Simulation summary

crystal & system & theory & remark & result \\
\hline
amorphous 1:2:1 indium-gallium-zinc oxide & hydroxyl's O at interstitial H (charge +1) & LAK with a full core hole on r2SCAN geometries & such values missed their lab check; a learned potential made the glass; some sites include a lasting rearrangement of the glass & SD (1σ) of the shift in O K-edge XANES centroid energy over 32 sites 0.24 eV; shift of the O K-edge absorption centroid relative to the same atom without the defect, mean over the 8 sites bonded to 2 Ga 0.95 eV; O K-edge XAS center-of-mass shift vs. the same atom with no defect (avg. of the 5 sites with 1 O–Ga and 1 O–Zn bonds) 0.89 eV; O K-edge XAS center-of-mass shift vs. the same atom with no defect (avg. of the 3 sites with 2 O–In and 1 O–Zn bonds) 0.82 eV; O K-edge XAS center-of-mass shift vs. the same atom with no defect (avg. of the 5 sites with 1 O–In and 1 O–Ga bonds) 1.26 eV; averaged shift in the mean absorption energy of the O K edge relative to the same atom without the defect, 3 sites bonded to 1 In, 1 Ga and 1 Zn 0.87 eV \\
amorphous InGaZnO4 (cooled at 270 K/ps) & O atom (of those within 4 Å) whose 1s level changes most at an O vacancy (charge 0) & r2SCAN with half a core hole & such values missed their lab check; a learned potential made the glass; some sites may ionize in a larger cell; some sites aren't minima in HSE06; some sites include a lasting rearrangement of the glass & SD (1σ) of the shift in O K-edge XANES centroid energy over 32 sites 0.21 eV; O K-edge XAS center-of-mass shift vs. the same atom with no defect (avg. of the 3 sites with 2 O–Ga and 1 O–Zn bonds) 0.10 eV; averaged shift in the mean absorption energy of the O K edge relative to the same atom without the defect, 3 sites bonded to 2 In, 1 Ga and 1 Zn -0.11 eV; O K-edge XAS center-of-mass shift vs. the same atom with no defect (avg. of the 3 sites with 2 O–In and 2 O–Zn bonds) -0.12 eV; shift of the O K-edge absorption centroid relative to the same atom without the defect, mean over the 4 sites bonded to 3 In -0.10 eV; averaged shift in the mean absorption energy of the O K edge relative to the same atom without the defect, 3 sites bonded to 1 In, 1 Ga and 1 Zn -0.17 eV \\